Simulation summary

| formula | space group | case | functional | remark | result |
|---|---|---|---|---|---|
| HfO2 (amorphous, 6.7 surface OH per nm²) | - | surface O atom (bonded to 3 Hf, and to S of the adsorbate; 2.5 Å below the adsorbate-free surface's top heavy atom) beside intact adsorbed SO2, θ = 0.84 nm⁻² | PBEsol ΔSCF on r2SCAN+rVV10 geometries | its lab check passed, but had no case like this; one small patch, and a learned potential made the glass | O 1s binding energy (referenced to the vacuum level of the adsorbate-free surface, calibrated to one measured line) 535.88 eV; O 1s core-level shift with respect to the substrate line 1.37 eV |
| Re | P63/mmc | Ir on Re's site | r2SCAN meta-GGA | - | Bader charge on Ir -0.79 e; local magnetic moment on Ir 0 μ_B; relaxation volume -0.9 Å^3; d_min(Ir-Re) 2.73 angstrom |
| clean Si(100)-p(2×2) buckled-dimer surface after addition of 16.9 F atoms per nm² | - | recoil ejection of F from the surface, kick along the outward normal to the F atom, which has 1 F-Si bond to the surface and is outermost, 1.18 nm² cell at 0 K, one trajectory after a recoil of 4.419 eV, the departing fragment being the kicked atoms with any ligands that hung on them, less any that have broken away | r2SCAN molecular dynamics | may be off, as the trajectory didn't conserve energy well | maximum decelerating force on the outgoing fragment 4.38 eV/Å; rise of the departing fragment at the peak restoring force 2.10 angstrom |
| an As vacancy near the interface of Al2O3 on As-terminated GaAs(001) | - | 6.5 Å into the GaAs from interface 1, the upper As-terminated (001) face of GaAs against Al2O3, at a site bonded to 4 Ga | HSE06 hybrid DFT | one site in one model | net spin magnetic moment in charge state +1 0.00 μ_B; smallest Ga-Ga interatomic distance across the vacant site (charge state +1) 2.85 angstrom |
| amorphous Ga-Zn oxide (Ga:Zn = 2:1) | - | O atom (bonded to 3 Ga; 3.63 Å from the defect) at interstitial H (charge +1; as a hydroxyl; nearest metals Ga at 2.4 Å, Zn at 2.4 Å, Ga at 2.6 Å, Ga at 3.1 Å and Ga at 3.3 Å) | LAK on r2SCAN geometries | such values missed their lab check; a learned potential made the glass | ¹⁷O quadrupole coupling constant (C_Q) 5.08 MHz |
| dissociation of adsorbed Ir(CH2CHCH2)3 into adsorbed Ir(CH2CHCH2)2(CH2CCH2) and H on CO-precovered Ir(111) (5.6 CO per nm²) | - | supercell area of 1.61 nm² | RPBE//rev-vdW-DF2 | the barrier may be too low, as DFT didn't follow the whole path; it binds differently on the clean surface | ΔΔE_TS (covered − clean, each vs. gas phase) 1.08 eV |
| non-crystalline In–Ga–Zn oxide with [In]:[Ga]:[Zn] = 1:4:1 | - | Ga atom (bonded to 4 O at 1.82 to 1.97 Å), non-defective cell, melt-quench realization 6 | r2SCAN meta-GGA | such values missed their lab check; a learned potential made the glass | C_Q(⁷¹Ga) 25.1 MHz; quadrupolar asymmetry parameter η_Q 0.87 |
| 4H-silicon carbide | - | Ru in an interstitial position (Ru_i), total magnetization (μB): 0 for q = +2, 1 for q = +1 | HSE06 hybrid DFT | the carrier changes its orbital on the way; from an extrapolated curve; such barriers missed their lab check, and real ones can be far lower | E_b,n (classical, CC diagram, q = +2 before capture) 0.56 eV |
| single layer of NbOI2-structured NbOClBr with Cl and Br alternating on the bridging sites and the metal atoms paired across Cl | - | in a form with the cell's two metals shifted opposite ways, on its own relaxed lattice | DFT (PBEsol) | not checked against measurements | E_tot − E_tot(polar) 4.4 meV per 8-atom cell |
| GaF3(01-12) surface with one added formula unit of GaF3 | - | reaction Ga(NMe2)2* + F* + HNMe2(g) → Ga(NMe2)3* + HF(g) at the added Ga atom (originally bonded to 6 F), 2.01 nm² supercell | RPBE//r2SCAN+rVV10 | not checked against measurements; a state may be metastable | reaction energy for uptake of the ligand 1.21 eV |
| monoclinic zirconium dioxide | - | pair made of O-site Cl and Zr-site Nb (ClO–NbZr), charge -1, spin 1/2, on the O site with 3 Zr at a mean 2.09 Å, about C1 symmetry, nucleus: Zr with 7 O at 2.11 to 2.31 Å, 3.02 Å from the atom with the most spin | HSE06 hybrid DFT | not checked against measurements | ⁹¹Zr nuclear quadrupole coupling constant (NQCC) -11.1 MHz; electric field gradient asymmetry parameter 0.60 |
| first transition state in the aqueous cleavage of the Ti-O bond of Ti(OSiH3)2(OH)-OSiH3 (a cluster model of a silicate of Ti) by HF2⁻ | - | 3 further explicit waters, etchant at 1 mol/L, a path on which the metal first binds the new group; at this point: Ti-F forms and H transfer | ωB97M-V/SMD//B3LYP-D4 | - | Wiberg bond index (WBI) for the Ti-O bond to the departing group 0.86; net atomic charge of the titanium centre from intrinsic atomic orbitals 1.46 e; IAO charge on the leaving O -0.89 e; bond order (Wiberg) of the nascent Ti–F bond 0.12 |
| cubic Al3InP4 | #215 | In-site Ru (RuIn), ordered alloy | r2SCAN with HSE06 band edges | - | zero-phonon transition energy for hole capture by the q = 0 defect 1.21 eV; E_rel (h⁺ capture at q = 0) 0.21 eV; average vibrational quantum for hole capture by a center of charge 0 37 meV; lower-bound Huang-Rhys factor for capture of a hole by the defect with charge 0 5.7; classical activation energy for non-radiative capture of a hole by the defect with charge 0 1.18 eV; emission linewidth at 300 K for hole capture by the 0 charge state 0.26 eV |
| GaN (gallium nitride) | - | pair made of Ga-site B and F in an interstitial position (B_Ga–F_i), q = -1, C3v | PBEsol at r2SCAN's lattice | - | length of the defect's B-F bond 1.375 angstrom |
| clean, distorted cubic TaN(100) surface | - | surface Ta atom (bonded to 5 N, and to C of the adsorbate; 2.6 Å below the adsorbate-free surface's top heavy atom) beside reacted CF (split into C (on N and Ta) and F (on Ta)), θ = 0.65 nm⁻² | PBEsol ΔSCF on r2SCAN+rVV10 geometries | its lab check passed, but had no case like this; the thin slab distorts; the surface is metastable, as it has a lower form; the slab is probably too thin, so it may be 0.4 eV off; its calibration, in a metal, may not carry over; other products may be lower | Ta 4f7/2 BE (vs. E_F, one-point calibration to experiment) 23.26 eV |
| a-SiO2 with a free-OH surface coverage of 1.4 groups/nm² | - | etch step (*O)2Si(OH)2 + H2O(g) + H2O(g) → (*O)Si(OH)3 + *OH + H2O(g) (H2O breaking the Si-O back bond, with a second H2O as the proton's relay; once the site has reacted with 1 H2O), scission of the 1.61 Å bond at the Si with starting Si-O bonds of 1.61, 1.63, 1.63 and 1.64 Å, in-plane cell area 1.45 nm² | transition-state theory on rev-vdW-DF2//r2SCAN+rVV10 | r2SCAN+rVV10 missed its lab check on barriers; a higher saddle may lie on the way; one patch of a glass that a learned potential made; one site of one small amorphous model; the barrier may be largely the molecule's release from another site; the saddle may be that of another motion; the surface is metastable, as it has a lower form | log10 of the rate constant in s⁻¹ for reaction from the adsorbed state at 25 °C -26.4; log10 of the rate constant in s⁻¹ for reaction from the adsorbed state at 250 °C -9.3; log10 of the rate constant in s⁻¹ for reaction from the adsorbed state at 600 °C -0.2 |
| H/Ru(0001) (1 ML, fcc hollow) | - | surface Ru atom (bonded to 3 H and 9 Ru, and to Si of the adsorbate; 0.1 Å above the adsorbate-free surface's top heavy atom) beside intact adsorbed SiH3(NMe2), θ = 0.99 nm⁻² | r2SCAN ΔSCF on r2SCAN+rVV10 geometries | its lab check passed, but had no case like this | Ru 3d5/2 BE (vs. E_F, one-point calibration to experiment) 279.77 eV; Ru 3d5/2 core-level shift with respect to the substrate line -0.22 eV; Ru 3d5/2 BE shift from the substrate line (initial-state part only) -0.13 eV; Ru 3d5/2 final-state shift vs. the substrate line -0.09 eV |
| CH3OH adsorbed on Rh(211) precovered with 1.7 hfac per nm² | - | 1.78 nm² cell, hfac: hexafluoroacetylacetonate | optB88-vdW//rev-vdW-DF2 | the same calculation in rev-vdW-DF2 missed its lab check on clean surfaces; the layer has a lower arrangement that the search missed; the search may have missed a lower arrangement of the layer | E_ad (negative = bound) -1.31 eV |
| zinc-blende ZnS | F-43m | S on Zn's site, net spin 1 μB at charge +1 and 0 μB at charge 0 | HISS | such values missed their lab check | emission bandwidth at 0 K for electron capture by a center of charge +1 0.21 eV |
| the reaction Al(C2H5)Br2* → Al(C2H5)Br* + Br* on Al-terminated D023-ZrAl3(110) | - | - | harmonic transition-state theory on r2SCAN+rVV10//rev-vdW-DF2 | the same calculation in rev-vdW-DF2 missed its lab check on barriers | log10(k_f/s⁻¹) at 200 °C 12.0; log10(k_f/s⁻¹) at 300 °C 12.1; log10(k_f/s⁻¹) at 400 °C 12.1; lg(k_rev/s⁻¹) at 300 °C, site-normalised, unit coverages 10.8; log10 γ at 300 °C, γ = reaction probability per gas-surface collision 0.0 |
| yttrium-doped wurtzite AlN (8.33% of cation sites) | - | ε = -3% (biaxial), (0001) film, Al44Y4N48 SQS supercell, collective wurtzite-to-wurtzite inversion via the layered-hexagonal geometry | r2SCAN meta-GGA | not checked against measurements | transition-state energy for polarization switching, relative to the initial polar state 614.9 meV per formula unit; energy of the polarization-reversed state with respect to the starting state, for a fixed dopant arrangement 0.8 meV per formula unit |
| uncharged 180° domain wall in an SnS-type monolayer of GeSe | - | at -2% strain along the armchair axis with the other axis held, started on a row with an upper metal, two walls per 6 cells | r2SCAN+rVV10 | not checked against measurements; the wall may be at a saddle, and functionals differ widely | domain wall formation energy (< 0 when stripe domains are lower in energy) 163.91 meV/Å; maximum polar displacement between domain walls normalized to the single-domain value 1.03 |
| cassiterite (tin dioxide) | - | pair made of Sn-site In and Sn-site Sb (InSn–SbSn), energetically preferred configuration in each charge state | r2SCAN meta-GGA | not checked against measurements | relaxation volume of the defect with charge 0 1.2 Å^3; slope of the defect formation energy versus biaxial strain in the (001) plane (tensile positive) for charge state 0 -14 meV/%; strain coefficient of the formation energy for uniaxial stress along [100], tension positive, charge state q = 0 -3 meV/% |
| Ga on the Sn site with a neighbouring S vacancy in a free-standing 1T-SnS2 monolayer | - | - | rev-vdW-DF2 | a lower bound, as the guest's own compounds aren't counted; not checked against measurements | Sn-rich formation energy for charge state q = 0, with gallium supplied from solid Ga 0.61 eV; S-rich formation energy for charge state q = 0, with gallium supplied from solid Ga 0.05 eV |
| one H₂O added to a-In-Zn-O (In:Zn = 2:1), either as a molecule or as 2 OH | - | average over sites adjoining voids, E_F set to the CBM, water-vapour reference | HSE06 (relaxed in HSE06) | a learned potential made the glass; not checked against measurements, and a related check on crystals missed; without dispersion | formation energy in the 0 charge state, as two OH -1.13 eV; E_f at q = 0, intact molecule -0.50 eV |
| metal-ferroelectric-metal stack of (111)-oriented Pca2_1 Hf0.5Zr0.5O2 and Rh(111) electrodes at zero bias | - | 6 cation planes thick, ordered alloy, fcc Rh strained to fit the film, abrupt single-domain model, polarization counted from cubic fluorite, with 1/2 F added for each outermost cation at its top interface, polarized toward the top interface | PBEsol on r2SCAN+rVV10 geometries | not checked against measurements; rough, as the potential in the film isn't linear; the film became distorted at an interface | normal component of the electric field within the film (negative if directed against the polarisation) 1.7 MV/cm |
| slab model of the orthorhombic Pca21 Hf0.5Zr0.5O2 (001) surface (free-standing, 6 cation layers) | - | c-axis polar, Hf and Zr planes alternating, (1×2) cell, 2 OH⁻ adsorbed at the positive polar face and 2 H⁺ at the negative polar face, 2 Lu substituted for Hf and 1 O vacancy in each 53 Å² cell, dopants in the first cation layer of the negative polar face | LDA on r2SCAN+rVV10 geometries | the same calculation in r2SCAN+rVV10 missed its lab check; includes a rearrangement of a face with the dopants in the middle | segregation energy of Lu from the film's middle, negative if favorable -0.334 eV per Lu |
| clean Si-Co-Si trilayer-terminated CoSi2(111) | - | Cl atom (bonded to P; one of 3 alike) of intact adsorbed PCl3, θ = 0.91 nm⁻² | PBEsol ΔSCF on r2SCAN+rVV10 geometries | not checked against measurements; at best metastable, as a reacted form is lower | ΔBE(Cl 2p3/2) vs. Cl bonded to P in PCl3(g) (adsorbate-free surface work function Φ added) -2.15 eV |
| MgZnO2 (Pmc21) with Mo on 12.5% of the Mg sites (2.6×10²¹ cm⁻³) | - | ordered alloy, periodic array of neutral dopants, at the undoped r2SCAN lattice, site symmetry 1, no spin-orbit coupling | r2SCAN meta-GGA | not checked against measurements; the host is distorted throughout the cell; another form is close in energy, and other methods may prefer it | calculated band centre of the majority-spin Mo d impurity band in the band gap above the VBM 2.03 eV; calculated minimum energy of the spin-majority Mo d level in the band gap, measured from the valence band maximum 1.69 eV; calculated maximum energy of the majority-spin Mo d-derived gap states above the VBM 2.40 eV; occupation of the Mo d level in the gap, majority spin 100 %; Mo weight of the majority-spin Mo d level in the band gap 63 % |
| Zn-for-Cu substitution at the (211) twin boundary in θ-CuAl2 | - | 1.36 solute atoms/nm² | DFT (PBEsol) | not checked against measurements; may include another fault beside the boundary | segregation energy from the same sort of site in bulk CuAl2 (negative if bound) at the most stable site -0.18 eV |
| the aqueous cleavage of the Si-O bond of SiF3-OSi(OH)3 (a cluster model of SiO2) by water | - | 6 further explicit waters, in pure water, associative path | ωB97M-V/C-PCM//B3LYP-D4 | this method missed its lab check | free energy of activation ΔG_act (25 °C, max. rise from reactants or any prior minimum) 29.0 kJ mol⁻¹; log10 of the pseudo-first-order Eyring rate constant per bond in s⁻¹ at 25 °C in pure water 7.7 |
| a-InGaZnO4 terminated by OH at an areal density of 6.9 nm⁻² | - | band of the C-C stretch of CH3 bonded to C (mixed with the rock of CH3 bonded to C; skeletal bend at C bonded to three C and N; the highest in wavenumber of 4 such; 2 modes per cell) at the reacting site before the step O-SiH2(NHtBu)* + H2O → O-SiH2(OH)* + tBuNH2 (earlier: SiH2(NHtBu)2 binds at O-H and loses NHtBu as tBuNH2), 1.2 nm² surface cell | r2SCAN+rVV10 | such values missed their lab check in r2SCAN+rVV10; one small patch, and a learned potential made the glass | ν̃_harm of the band's lowest-wavenumber component 1237 cm^-1; highest harmonic normal-mode frequency within the band 1243 cm^-1 |